Crystal & Case & Functional & Remark & net Ni loading per cycle at T = 100 °C [atoms/nm²] & net Ni loading per cycle at T = 200 °C [atoms/nm²] & net Ni loading per cycle at T = 300 °C [atoms/nm²] & net Ni loading per cycle at T = 400 °C [atoms/nm²] \\
\hline
Ni deposition on the (111) face of Ni via thermal ALD half-cycles of Ni(acac)2 and (CH3)2NNH2 & doses: 10 Pa for 2 s then 100 Pa for 10 s, with 5 s purges, acac: acetylacetonate & a mean-field microkinetic model on r²SCAN+rVV10//rev-vdW-DF2 (worse than guessing on published processes) & this model missed its lab check; the model has no sink for the precursor's carbon, so any that stays limits growth; no growth of Ni, with solid C favoured; that may be false, as this functional puts deposition too far uphill & 0.00 & 0.00 & 0.00 & 0.021 \\